Simulation summary

According to TASK, Ga2 Mg1 N4 Sn1 (Pmm2, No. 25) has a median photon energy of the optical transitions of 8.033 eV.
According to GGA-PBEsol, a film, in (11-20) orientation, of palladium monotelluride (thickness ≈ 10 Å, Fe substituted for the outermost Pd) has an average nearest-neighbor distance ⟨dNN⟩ of 2.591 Å, a thickness d from the bottommost to the topmost atom of 8.264 Å and a minimum distance d_min from a substitution site to any atom in the rest of the slab of 2.470 Å.